Simulation summary

Task: estimate the GGA-PBEsol result for Si substituting for Co at the asymmetric 61.9° grain boundary (1 -5 5)/(-7 -1 1) (Σ17) in fluorite CoSi2 (most stable configuration found, antisite areal density 7.93 nm⁻²) (remark: not checked against measurements; a lower structure may exist; may depend on the cell's size).
Answer: segregation energy averaged over the antisite atoms (from a substitutional site in bulk CoSi₂, negative = favourable) -0.17 eV

Task: estimate the RPBE result for Sb occupying an interfacial Si site in the coincidence-matched Si-terminated CoSi₂(111)/N-terminated WC-type TaN(0001) heterostructure (areal solute density 1/0.86 nm⁻², commensurate 7:12 surface cells, θ = 10.9°, ε(TaN) = -2.2%, -2.2%) (remark: not checked against measurements; an idealized interface, with no sites tried inside the TaN; a lower structure may exist; the clean interface may be only metastable).
Answer: minimum segregation energy over all sites, relative to a substitutional site in bulk CoSi₂ (negative if bound) -0.72 eV

Task: estimate the r²SCAN result for Al substituting for Co at the coincidence interface of Si-terminated CoSi2(111) with Ru(0001) (solute replaces Co, solute–interface distance 1.4 Å, concentration 1 atom per 0.86 nm², surface meshes matched 7:13, azimuthal rotation 5.2°, epitaxial strains in Ru of 2% and 2%) (remark: not checked against measurements; an idealized interface, with no sites tried inside the Ru).
Answer: ΔE_seg from a substitutional site in bulk CoSi₂ (negative = attractive) -0.64 eV

Q: What does r²SCAN give for Ru substituting for Co at the coincidence interface of Si-terminated CoSi2(111) with β-Si3N4(0001) (substituting on the most open Co site, one solute atom per 0.49 nm², matched at 4:1 surface cells, rotated by 0°, Si3N4 strained by -1.2% and -1.2%) (remark: not checked against measurements; an idealized interface, with no sites tried inside the Si3N4)?
A: The ΔE_seg from a substitutional site in bulk CoSi₂ (negative = attractive) is -1.11 eV.

Task: estimate the r2SCAN+rVV10 result for P substituting for Co at the coincidence interface of Si-terminated CoSi2(111) with two sheets of graphene (one solute atom per 1.10 nm², matched at 3:7 surface cells, rotated by 10.9°, graphene strained by 0.1% and 0.1%) (remark: not checked against measurements; an idealized interface, with no sites tried inside the graphene).
Answer: minimum segregation energy over all sites, relative to a substitutional site in bulk CoSi₂ (negative if bound) -1.39 eV

Task: estimate the RPBE result for cobalt substituted for silicon at the coincidence interface between silicon-terminated CoSi₂(111) and titanium (0001) (one antisite defect in every 0.86 nm², 7:12 surface cells coincident, 10.9° twist, Ti lattice strained by -2.2% and -2.2%) (remark: not checked against measurements; an idealized interface, with no sites tried inside the Ti; the partner has distorted; the interface was relaxed in a higher electronic state).
Answer: minimum segregation energy over all sites, relative to a substitutional site in bulk CoSi₂ (negative if bound) -0.19 eV

Q: What does r²SCAN give for Cl substituting for Co at the coincidence interface of Si-terminated CoSi2(111) with Si-terminated 3C-SiC(111) (solute on the most open Co site, one per 1.10 nm², 9:13 cell match, 13.9° rotation, SiC strain 1.5% and 1.5%) (remark: not checked against measurements; an idealized interface, with no sites tried inside the SiC; a lower, rearranged form isn't counted; the solute relaxes over 1 Å off that site)?
A: The ΔE_seg from a substitutional site in bulk CoSi₂ (negative = attractive) is -0.31 eV.